Simulation summary

When Rb₂ZnO₂ (Ibam, No. 72) is calculated with optB86b-vdW+U, the calculated E_gap is 2.30 eV. We ran MACE-MPA-0 (machine-learned potential) on PbCd₃S₄ (Cm, No. 8) (+3% biaxial strain in the (100) plane, other dimensions held) (remark: without LO-TO splitting) and found that its top zone-centre optical mode is 259 cm^-1. We ran LDA on hexagonal MnCoGe (P6₃/mmc, No. 194) and found that its mean atomic volume is 11.4 A^3/atom. We ran MS-PBEl on Sc₂O (P3̄m1, No. 164) and found that its density of states N(E) averaged over approximately E_F ± 0.2 eV is 0.941 states/eV per atom and its avg. Fermi velocity v_F is 2.721 10⁵ m/s. When FePt₂Pd (P4/mmm, No. 123) is calculated with LDA (remark: not the ground state), the total magnetic moment per atom is 0.84 μB/atom. When MnCo₃Ga₄ (P4/mmm, No. 123) (+1% uniaxial strain along [001]) is calculated with PBEsol+SOC, the density of states N(E) averaged over approximately E_F ± 0.2 eV is 0.570 states/eV per atom, the highest spin magnetic moment among all atomic sites is 2.518 μ_B and the max. abs. orbital moment on a single atom is 0.026 μ_B. When NbCoNiSi₂ (I4̄m2, No. 119) is calculated with PET-OMat-S (machine-learned potential) (remark: without LO-TO splitting), the top zone-centre optical mode is 530 cm^-1. We ran PET-OMAD-S+D3(BJ) (machine-learned potential) on Ba₂LaBiO₆ (C2/m, No. 12) (-4.5% uniaxial strain along [010], other dimensions held) and found that its lowest Γ-point phonon frequency excluding acoustic modes (imaginary reported as negative) is 14.05 cm^-1. We ran PBEsol0 on cubic NaTaO3 (Pm-3m) and found that its calculated smallest direct gap is 5.137 eV. Experimentally, NaTaO3 (perovskite, Pnma) has a band gap of 3.96 eV. We ran WC on KHCl₂ (R3̄m, No. 166) and found that its calculated E_gap is 5.60 eV. We ran r²SCAN on MgTiNi₄ (F4̄3m, No. 216) and found that its crystallographic density D_x is 6.868 g cm⁻³, its mean nearest-neighbour (NN) spacing is 2.491 Å, its unit-cell parameter a is 6.671 Å and its Ti-site bond length averaged over the 16 nearest neighbours is 2.797 Å. When Cs₂BaMnBr₆ (P3̄m1, No. 164) is calculated with B1WC, the highest spin magnetic moment among all atomic sites is 4.528 μ_B. When Al5N2SbP2 (Cm) is calculated with LDA, the density of states N(E) averaged over approximately E_F ± 0.4 eV is 0.105 states/eV per atom. We ran CHGNet 0.3.0 (machine-learned potential) on Ga3AlN4 (I-42m) (-1.5% uniaxial strain along [001]) and found that its mean atomic volume is 11.4 A^3/atom. When SnGe3 (Cm) is calculated with PET-OMat-S (machine-learned potential), the mean atomic volume is 26.9 A^3/atom. We ran GGA-PBEsol on ZnGa₂SnN₄ (I4̄2m, No. 121) and found that its mean atomic volume is 12.3 A^3/atom.